1. α-cristobalite SiO2(101) with a single-silanol density of 4.9 nm⁻², band of the Si-O stretch of O bonded to Hf and Si (mixed with the Hf-O stretch of O bonded to Hf and Si; one mode per cell) at the reacting site before the step Hf-O-H* + SiH(NMe2)3 → Hf-O-SiH(NMe2)2* + HNMe2 (earlier: HfCl4 binds at O-H and loses Cl as HCl, then H2O replaces the grafted group's Cl with OH, releasing HCl (three times)), in-plane cell area of 1.6 nm²: GGA-PBEsol (remark: such values missed their lab check in r2SCAN+rVV10) harmonic frequency ω 1036 cm⁻¹